compound  symmetry  theory  surface energy per unit area [J/m^2]
(112̄1)-oriented SnRhLu surface  P6̄2m, No. 189  r2SCAN  1.26